Calculated properties

Crystal & Space group & Functional & Static relative permittivity \\
\hline
AgLuTe$_{2}$ & #113 & r²SCAN & 18 \\